Simulation summary

| Formula | Symmetry | Method | Cell volume per atom [A^3/atom] |
|---|---|---|---|
| FeGa2Sn | P42/mnm | r²SCAN | 17.7 |